We ran r2SCAN on Nb3Te (niobium telluride) [Pm-3n, no. 223] and found that its work of adhesion to the (001) face of MgO calculated with the r²SCAN meta-GGA is 1.22 J m-2 and its wetting ratio on MgO(001) (r2SCAN) is 0.37.

We ran r2SCAN on MnAl3 [P63/mmc] (partner: MgO(001)) and found that its work of adhesion to the (001) face of MgO calculated with the r²SCAN meta-GGA is 0.36 J m-2, its wetting ratio on MgO(001) (r2SCAN) is 0.15 and its MgO(001) interface energy σ_int from r2SCAN DFT is 1.93 J m-2.

We ran r2SCAN on Sr3Al2Sn2 intermetallic [Immm, no. 71] and found that its work of adhesion to the (001) face of MgO calculated with the r²SCAN meta-GGA is 0.22 J m-2, its MgO(001) interface energy σ_int from r2SCAN DFT is 1.27 J m-2 and its wetting ratio on MgO(001) (r2SCAN) is 0.28.

When Sr2PdSn6 intermetallic [P-3m1, no. 164] is calculated with r2SCAN, the work of adhesion to the (001) face of MgO calculated with the r²SCAN meta-GGA is 0.24 J m-2, the MgO(001) interface energy σ_int from r2SCAN DFT is 1.28 J m-2 and the wetting ratio on MgO(001) (r2SCAN) is 0.28.

We ran r2SCAN on L21 AlTiCu2 (partner: MgO(001)) and found that its work of adhesion to the (001) face of MgO calculated with the r²SCAN meta-GGA is 1.20 J m-2 and its wetting ratio on MgO(001) (r2SCAN) is 0.28.

We ran r2SCAN on Pd6Au5As (palladium gold arsenide) [Immm, no. 71] and found that its work of adhesion to the (001) face of MgO calculated with the r²SCAN meta-GGA is 0.75 J m-2, its MgO(001) interface energy σ_int from r2SCAN DFT is 1.66 J m-2 and its wetting ratio on MgO(001) (r2SCAN) is 0.28.

We ran r2SCAN on VNi9Al2 intermetallic [P4/mmm, no. 123] and found that its work of adhesion to the (001) face of MgO calculated with the r²SCAN meta-GGA is 0.66 J m-2.

We ran r2SCAN on Hf4AgZn intermetallic [P4/mmm, no. 123] (partner: MgO(001), face: (1 0 0)) and found that its work of adhesion to the (001) face of MgO calculated with the r²SCAN meta-GGA is 0.95 J m-2.

When tetragonal tungsten monoboride is calculated with r2SCAN, the work of adhesion to the (001) face of MgO calculated with the r²SCAN meta-GGA is 1.33 J m-2.